Task: estimate the HSE06 on r²SCAN+rVV10 geometries result for wurtzite GaN with Gd on 8.33% of the cation sites ((0001) film at -1% biaxial strain, one quasi-random Ga44Gd4N48 cell, lowest unconstrained path found for polarization reversal in 48 formula units) (remark: 4f levels left out).
Answer: calculated band gap (at the transition state) 3.08 eV

Task: estimate the rev-vdW-DF2 result for antiparallel bilayer ZrSe$_{2}$ with AbC AcB stacking (at +2% biaxial strain, sites lettered from the bottom, anions in capitals) (remark: not checked against measurements).
Answer: calculated band gap 0.56 eV

Task: estimate the HSE06 on r²SCAN+rVV10 geometries result for polar orthorhombic (Pca21) HfO2 with Ce on 37.5% of the cation sites (stress-free, one quasi-random Hf20Ce12O64 cell, uniform polarization reversal with oxygen crossing the cation planes, through Pbcm) (remark: the polar phase is strongly distorted).
Answer: calculated band gap (at the transition state) 3.37 eV

Q: What does HSE06 on r²SCAN+rVV10 geometries give for polar orthorhombic HfO$_{2}$ (space group 29) with cation-site Ba at 3.12% and compensating O vacancies on 1.56% of the O sublattice ((001) film at +3% biaxial strain, one quasi-random Hf31BaO63 cell) (remark: not checked against measurements)?
A: The calculated band gap (counting any defect levels) is 5.28 eV.

Q: What does DFT (PBEsol) give for a (111) superlattice of perovskite SrTiO3 and CaTiO3 (2 and 2 cation planes in turn, stress-free, space group P1) (remark: not checked against measurements)?
A: The calculated band gap is 2.26 eV.

Task: estimate the HSE06 on r²SCAN+rVV10 geometries result for polar orthorhombic (Pca21) Hf0.5Zr0.5O2 with Ge on 6.25% of the cation sites and uncompensated vacancies on 1.56% of the O sites (stress-free, one quasi-random Hf15Zr15Ge2O63 cell, uniform polarization reversal through the tetragonal structure) (remark: the tetragonal structure is distorted).
Answer: calculated band gap (at the transition state) 4.18 eV

Task: estimate the HSE06 on r²SCAN+rVV10 geometries result for polar orthorhombic (Pca21) ZrO2 with Y on 6.25% of the cation sites and compensating vacancies on 1.56% of the O sites ((111) film at -2% biaxial strain, one quasi-random Zr30Y2O63 cell, uniform polarization reversal with the polar and spacer layers swapping roles).
Answer: calculated band gap (at the transition state) 5.06 eV

Q: What does HSE06 on r²SCAN+rVV10 geometries give for rock salt GaN with Sc on 16.7% of the cation sites (stress-free, one quasi-random Ga40Sc8N48 cell) (remark: this method missed its lab check)?
A: The calculated band gap (counting any defect levels) is 2.52 eV.

Task: estimate the HSE06 on r²SCAN+rVV10 geometries result for column-ordered Y-substituted AlN (8.33% of cations, whole columns along c) in the layered hexagonal structure with the buckling fixed at zero (stress-free, Al44Y4N48 cell) (remark: this method missed its lab check).
Answer: calculated band gap (counting any defect levels) 3.92 eV

Task: estimate the r2SCAN meta-GGA result for ZrO$_{2}$ in the tetragonal P42/nmc structure with Zn replacing 3.12% of the cations, charge-balanced by vacancies on 1.56% of the O sites (clamped to the polar phase's (001) plane at -2% biaxial strain, in its own lowest orientation, one quasi-random Zr31ZnO63 cell) (remark: not checked against measurements).
Answer: calculated band gap (counting any defect levels) 4.37 eV

Task: estimate the r2SCAN meta-GGA result for Hf$_{0.5}$Zr$_{0.5}$O$_{2}$ in the tetragonal P42/nmc structure with Y replacing 6.25% of the cations, charge-balanced by vacancies on 1.56% of the O sites (clamped to the polar phase's (111) plane at -1% biaxial strain, in its own lowest orientation, one quasi-random Hf15Zr15Y2O63 cell) (remark: not checked against measurements).
Answer: calculated band gap (counting any defect levels) 4.67 eV

Task: estimate the HSE06 on r²SCAN+rVV10 geometries result for Hf$_{0.5}$Zr$_{0.5}$O$_{2}$:Sn (polar orthorhombic, Pca2_1) with Sn on 6.25% of cation sites and 3.12% of O sites vacant, the vacancies uncompensated (stress-free, one quasi-random Hf15Zr15Sn2O62 cell) (remark: not checked against measurements).
Answer: calculated band gap (counting any defect levels) 3.51 eV

Task: estimate the HSE06 on r²SCAN+rVV10 geometries result for polar o-ZrO$_{2}$ with 18.8% of the cations replaced by Ce (stress-free, one quasi-random Zr26Ce6O64 cell, uniform polarization reversal with oxygen crossing the cation planes, through Pbcm).
Answer: calculated band gap (at the transition state) 3.66 eV

Q: What does HSE06 on r²SCAN+rVV10 geometries give for monoclinic P21/c ZrO$_{2}$ co-doped with Y (6.25%) and Nb (6.25%) on the cation sublattice (clamped to the polar phase's (001) plane at +2% biaxial strain, in its own lowest orientation, one quasi-random Zr28Y2Nb2O64 cell) (remark: not checked against measurements)?
A: The calculated band gap (counting any defect levels) is 4.55 eV.

Q: What does DFT-LDA give for t-Hf$_{0.5}$Zr$_{0.5}$O$_{2}$ (space group P42/nmc) co-doped with 6.25% Y and 6.25% Sc on cation sites plus 3.12% compensating V_O per O site (stress-free, one quasi-random Hf14Zr14Y2Sc2O62 cell) (remark: not checked against measurements)?
A: The calculated band gap (counting any defect levels) is 3.98 eV.

Q: What does HSE06 on r²SCAN+rVV10 geometries give for NaTaO$_{3}$ in the hexagonal 4H structure (stress-free, space group Cc) (remark: not checked against measurements; the 4H hexagonal cell's phonons weren't tested)?
A: The calculated band gap is 4.69 eV.

Task: estimate the HSE06 on r²SCAN+rVV10 geometries result for Gd–Ce co-doped polar o-phase HfO$_{2}$ (Pca2_1) with Gd on 6.25% and Ce on 3.12% of cation sites, compensated by vacancies on 1.56% of O sites (stress-free, one quasi-random Hf29Gd2CeO63 cell) (remark: not checked against measurements; 4f levels left out).
Answer: calculated band gap (counting any defect levels) 3.56 eV

Q: What does r²SCAN+rVV10 give for dysprosium-doped wurtzite AlN (16.7% of cation sites) (stress-free, one quasi-random Al40Dy8N48 cell) (remark: the same calculation in HSE06 missed its lab check; 4f levels left out)?
A: The calculated band gap (counting any defect levels) is 3.87 eV.

Q: What does HSE06 on r²SCAN+rVV10 geometries give for Be/Hf co-doped rocksalt AlN with 16.7% Be and 16.7% Hf on the cation sites (stress-free, one quasi-random Al32Be8Hf8N48 cell) (remark: this method missed its lab check)?
A: The calculated band gap (counting any defect levels) is 3.17 eV.

Q: What does HSE06 hybrid DFT give for wurtzite AlN with Be on 12.5% of the cation sites and Ge on 12.5% of the cation sites (stress-free, one quasi-random Al36Be6Ge6N48 cell) (remark: this method missed its lab check)?
A: The calculated band gap (counting any defect levels) is 4.32 eV.

Q: What does r²SCAN+rVV10 give for O-deficient, Ca-doped monoclinic Hf$_{0.5}$Zr$_{0.5}$O$_{2}$ (P21/c), 3.12% of cation sites holding Ca and 1.56% of O sites empty for charge neutrality (clamped to the polar phase's (111) plane at -1% biaxial strain, in its own lowest orientation, one quasi-random Zr16Hf15CaO63 cell) (remark: not checked against measurements; the monoclinic phase is strongly distorted)?
A: The calculated band gap (counting any defect levels) is 4.26 eV.

Task: estimate the r²SCAN+rVV10 result for rock salt Al0.83Sc0.17N with O on 12.5% of the anion sites and compensating vacancies on 4.17% of the cation sites (stress-free, one quasi-random Al38Sc8N42O6 cell) (remark: the same calculation in HSE06 missed its lab check).
Answer: calculated band gap (counting any defect levels) 2.81 eV

Q: What does DFT-LDA give for Sr-site-substituted SrTiO$_{3}$ in the perovskite structure (4 Ba per 8 f.u.) (one quasi-random cell, (001) film at +2% biaxial strain, space group Ama2) (remark: not checked against measurements; for one orientation of the dopants)?
A: The calculated band gap is 2.11 eV.

Q: What does DFT-LDA give for a 5-layer stack of WSe2 in AbA CaC AbA BaB AbA stacking (sites lettered from the bottom, anions in capitals) (remark: not checked against measurements)?
A: The calculated band gap is 0.96 eV.